First-principles data

BCVW in No. 31, periodic 1/1 multilayer by r²SCAN → formation energy from the elements -0.07 eV per atom
TiSe in P-6m2 by PBEsol+SOC → average DOS within approximately ±0.4 eV of the Fermi level 0.409 states/eV per atom
CuHf$_{2}$Pd in No. 25, periodic 3/3 multilayer by HSE06 → average DOS within approximately ±0.4 eV of the Fermi level 0.418 states/eV per atom
tetragonal SrZnIn2Pb in I4mm, No. 107 by r²SCAN → mass per unit volume 7.097 g cm⁻³, mean nearest-neighbour distance 2.899 angstrom, a-axis length 4.835 angstrom, unit-cell edge length c 11.81 angstrom, average Pb nearest-neighbor distance 2.705 angstrom
Co$_{2}$Hf$_{4}$NiPt in No. 2, periodic 2/2 multilayer by PBEsol → average DOS within approximately ±0.4 eV of the Fermi level 0.715 states/eV per atom
BiIn$_{2}$O$_{6}$Y in No. 164, periodic 1/1 multilayer by r²SCAN → mass per unit volume 7.029 g cm⁻³, mean nearest-neighbour distance 2.163 angstrom, a-axis length 3.677 angstrom, unit-cell edge length c 12.58 angstrom, average distance d$_{avg}$ from Y to the 6 nearest atoms 2.325 angstrom, average distance d$_{avg}$ from Bi to the 6 nearest atoms 2.397 angstrom
BrClILa in No. 6, periodic 1/1 multilayer by HSE06 → average distance d$_{avg}$ from Br to the 3 nearest atoms 3.100 angstrom, average distance d$_{avg}$ from Cl to the 3 nearest atoms 2.997 angstrom
CLaNbSi$_{2}$V in No. 123, periodic 2/2 multilayer by r²SCAN → theoretical electronic band gap 0.00 eV